Simulation summary

## monoclinic HfO2(-111) fluorinated to 18.3 F atoms/nm², surface Hf atom (bonded to 3 O and 4 F, and to F of the adsorbate; 2.1 Å below the adsorbate-free surface's top heavy atom) beside intact adsorbed XeF2, coverage 0.76 per nm²
HSE06 ΔSCF on r²SCAN+rVV10 geometries results
remark: its lab check passed, but had no case like this; the surface is metastable, as it has a lower form; a bond of the surface opens; less sure for a transition metal in a compound
Hf 4f7/2 core-level shift with respect to the substrate line: 1.07 eV